Relaxed structures from a DFT study of Hf(CH3O)(CH3) adsorbed on Si-terminated HfSi(210) (axes b < c < a)

They can include metastable forms and reference structures, such as a clean host or a free molecule. Learned potentials proposed many of the starting structures, and made any amorphous part.

A slab (C2H6Hf25OSi24), relaxed in rev-vdW-DF2 with the first 20 atoms held:
58
Lattice="11.48 0 0 -4.7718 9.3161 0 0 0 25" pbc="T T F"
Si 0.788 1.233 6
Si 4.815 4.577 6
Si -1.598 5.891 6
Si 2.429 9.235 6
Hf 9.566 1.217 6.156
Hf 3.223 2.393 6.156
Hf 7.18 5.875 6.156
Hf 0.837 7.051 6.156
Hf 6.514 2.595 6.669
Hf 0.172 3.771 6.669
Hf 4.129 7.253 6.669
Hf -2.214 8.428 6.669
Si 4.923 0.411 6.825
Si 8.95 3.754 6.825
Si 2.537 5.069 6.825
Si 6.564 8.412 6.825
Si 2.329 3.303 8.543
Si 7.395 4.618 8.543
Si -0.057 7.961 8.543
Si 5.009 9.276 8.543
Hf 2.305 9.304 8.704
Hf 0.735 1.1 8.762
Hf 4.691 4.595 8.76
Hf -1.647 5.764 8.765
Hf 4.029 1.334 9.236
Hf 1.635 5.975 9.236
Hf 9.171 2.485 9.257
Hf 6.807 7.139 9.259
Si 4.081 7.161 9.315
Si -2.31 8.409 9.348
Si 6.45 2.526 9.407
Si 0.072 3.751 9.358
Si 2.507 7.974 11.011
Hf 2.235 3.337 11.196
Hf 7.371 4.527 11.204
Hf -0.167 7.989 11.181
Hf 4.938 9.142 11.23
Si -0.159 2.057 11.345
Si 4.958 3.306 11.385
Si -2.529 6.718 11.359
Hf 1.577 0.062 11.627
Hf -0.786 4.729 11.639
Hf 4.347 5.913 11.606
Hf 6.763 1.163 11.786
Si 3.946 1.193 12.035
Si 9.05 2.569 12.053
Si 6.658 7.182 12.087
Si 1.63 5.893 12.182
Hf 2.955 7.988 13.587
O 6.801 0.479 13.869
H 5.172 1.259 14.89
C 6.253 1.107 15.037
H 6.745 2.08 15.186
H 4.643 6.414 15.309
C 4.099 7.37 15.387
H 4.851 8.144 15.635
H 6.422 0.475 15.923
H 3.409 7.282 16.25

A slab (C2H6Hf25OSi24), relaxed in rev-vdW-DF2 with the first 20 atoms held:
58
Lattice="11.48 0 0 -4.7718 9.3161 0 0 0 25" pbc="T T F"
Si 0.788 1.233 6
Si 4.815 4.577 6
Si -1.598 5.891 6
Si 2.429 9.235 6
Hf 9.566 1.217 6.156
Hf 3.223 2.393 6.156
Hf 7.18 5.875 6.156
Hf 0.837 7.051 6.156
Hf 6.514 2.595 6.669
Hf 0.172 3.771 6.669
Hf 4.129 7.253 6.669
Hf -2.214 8.428 6.669
Si 4.923 0.411 6.825
Si 8.95 3.754 6.825
Si 2.537 5.069 6.825
Si 6.564 8.412 6.825
Si 2.329 3.303 8.543
Si 7.395 4.618 8.543
Si -0.057 7.961 8.543
Si 5.009 9.276 8.543
Hf 4.69 4.646 8.713
Hf 2.309 9.239 8.746
Hf 0.735 1.113 8.754
Hf -1.654 5.767 8.757
Hf 4.022 1.319 9.225
Hf 9.189 2.481 9.243
Hf 1.651 6.003 9.246
Si 6.482 2.484 9.35
Si 0.073 3.769 9.339
Hf 6.782 7.143 9.255
Si -2.322 8.413 9.347
Si 4.069 7.188 9.415
Si 4.899 3.303 10.982
Hf 2.228 3.356 11.194
Hf 7.3 4.523 11.218
Hf -0.162 8.005 11.195
Hf 4.977 9.204 11.202
Si -0.142 2.089 11.324
Si -2.557 6.731 11.344
Si 2.563 7.995 11.392
Hf 1.555 0.069 11.611
Hf -0.802 4.752 11.612
Hf 6.715 1.285 11.787
Hf 4.373 5.82 11.771
Si 9.069 2.572 12.025
Si 1.562 5.873 12.049
Si 3.924 1.225 12.11
Si 6.641 7.234 12.06
Hf 5.19 3.294 13.48
O 6.542 1.8 13.945
H 4.044 6.297 14.131
C 4.349 5.235 14.275
H 8.414 1.939 14.838
H 3.491 4.785 14.824
H 7.566 0.374 15.048
C 7.433 1.466 15.011
H 5.209 5.317 14.984
H 7.017 1.81 15.973

A slab (C2H6Hf25OSi24), relaxed in rev-vdW-DF2 with the first 20 atoms held:
58
Lattice="11.48 0 0 -4.7718 9.3161 0 0 0 25" pbc="T T F"
Si 0.788 1.233 6
Si 4.815 4.577 6
Si -1.598 5.891 6
Si 2.429 9.235 6
Hf 9.566 1.217 6.156
Hf 3.223 2.393 6.156
Hf 7.18 5.875 6.156
Hf 0.837 7.051 6.156
Hf 6.514 2.595 6.669
Hf 0.172 3.771 6.669
Hf 4.129 7.253 6.669
Hf -2.214 8.428 6.669
Si 4.923 0.411 6.825
Si 8.95 3.754 6.825
Si 2.537 5.069 6.825
Si 6.564 8.412 6.825
Si 2.329 3.303 8.543
Si 7.395 4.618 8.543
Si -0.057 7.961 8.543
Si 5.009 9.276 8.543
Hf 2.304 9.306 8.705
Hf 0.733 1.101 8.762
Hf 4.69 4.593 8.759
Hf -1.648 5.766 8.764
Hf 4.032 1.336 9.235
Hf 1.636 5.974 9.239
Hf 9.171 2.486 9.255
Hf 6.809 7.141 9.258
Si 4.083 7.158 9.314
Si -2.309 8.415 9.347
Si 6.452 2.527 9.409
Si 0.071 3.753 9.357
Si 2.507 7.971 10.998
Hf 2.236 3.336 11.196
Hf 7.37 4.532 11.203
Hf -0.158 7.996 11.19
Hf 4.93 9.152 11.228
Si -0.161 2.061 11.348
Si 4.958 3.312 11.383
Si -2.528 6.724 11.356
Hf 1.58 0.069 11.627
Hf -0.789 4.731 11.639
Hf 4.339 5.918 11.611
Hf 6.766 1.163 11.76
Si 3.951 1.193 12.027
Si 9.046 2.575 12.05
Si 6.655 7.189 12.074
Si 1.628 5.886 12.177
Hf 2.917 8.014 13.573
H 6.312 1.667 13.961
C 6.711 0.657 14.233
H 5.866 0.203 14.795
H 7.516 0.889 14.958
O 4.083 7.497 14.999
H 6.088 7.073 15.228
C 5.152 7.08 15.812
H 4.963 6.064 16.195
H 5.266 7.766 16.667

A slab (C2H6Hf25OSi24), relaxed in rev-vdW-DF2 with the first 20 atoms held:
58
Lattice="11.48 0 0 -4.7718 9.3161 0 0 0 25" pbc="T T F"
Si 0.788 1.233 6
Si 4.815 4.577 6
Si -1.598 5.891 6
Si 2.429 9.235 6
Hf 9.566 1.217 6.156
Hf 3.223 2.393 6.156
Hf 7.18 5.875 6.156
Hf 0.837 7.051 6.156
Hf 6.514 2.595 6.669
Hf 0.172 3.771 6.669
Hf 4.129 7.253 6.669
Hf -2.214 8.428 6.669
Si 4.923 0.411 6.825
Si 8.95 3.754 6.825
Si 2.537 5.069 6.825
Si 6.564 8.412 6.825
Si 2.329 3.303 8.543
Si 7.395 4.618 8.543
Si -0.057 7.961 8.543
Si 5.009 9.276 8.543
Hf 4.694 4.584 8.749
Hf 2.305 9.308 8.709
Hf 0.734 1.106 8.759
Hf -1.65 5.769 8.758
Hf 4.031 1.341 9.245
Hf 1.637 5.978 9.229
Hf 9.169 2.487 9.255
Si 0.067 3.755 9.35
Si 4.092 7.148 9.337
Hf 6.802 7.137 9.255
Si -2.314 8.419 9.342
Si 6.452 2.53 9.417
Si 2.503 7.981 10.984
Hf 2.229 3.347 11.194
Hf 7.367 4.54 11.205
Hf -0.169 8.008 11.186
Hf 4.928 9.158 11.225
Si -0.166 2.067 11.341
Si -2.527 6.736 11.337
Si 4.95 3.329 11.392
Hf 1.581 0.083 11.618
Hf -0.809 4.73 11.621
Hf 4.342 5.94 11.739
Hf 6.753 1.159 11.805
Si 3.943 1.212 12.054
Si 9.038 2.571 12.056
Si 1.576 5.894 12.124
Si 6.683 7.214 12.059
Hf 2.917 7.969 13.468
O 6.837 0.495 13.921
H 4.703 5.312 14.06
C 4.178 6.27 14.285
H 5.347 1.538 14.916
H 3.333 5.95 14.943
H 4.908 6.835 14.9
C 6.409 1.269 15.042
H 7.011 2.189 15.109
H 6.525 0.693 15.974
